First-principles data

4H-silicon carbide (P63mc), F-on-C substitution next to a C antisite on the Si site, 4H polytype, charge -1, on the C site with 4 Si at 1.88 to 1.90 Å and the Si site with 4 C at 1.89 to 1.90 Å, atom: F with 1 Si at 1.62 Å, part of the defect; HSE06 ΔSCF on r2SCAN geometries (remark: such values missed their lab check, which had only other elements); core-level F 1s binding-energy shift (relative to F on C's site at charge +1) -2.19 eV
clean monoclinic ZrO2(-111) surface, F atom (bonded to C; one of 3 alike) of intact adsorbed CF3COOH, coverage = 0.75/nm2; HSE06 ΔSCF on r2SCAN+rVV10 geometries (remark: not checked against measurements; at best metastable, as a reacted form is lower; a bond of the surface opens); core-level F 1s binding-energy shift (relative to F bonded to C in gaseous CF3COOH) -1.84 eV
monoclinic HfO2(001) hydroxylated to 7.6 bridged OH groups/nm², F atom (in ClF2; bonded to Cl, and to Hf of the surface) of reacted ClF3 (split into ClF2 (on Hf and O) and F (on Hf)), coverage = 0.95/nm2; HSE06 ΔSCF on r2SCAN+rVV10 geometries (remark: not checked against measurements; other products may be lower); core-level F 1s binding-energy shift (relative to F bonded to Cl in gaseous ClF3, a mean over 3 such atoms) -3.02 eV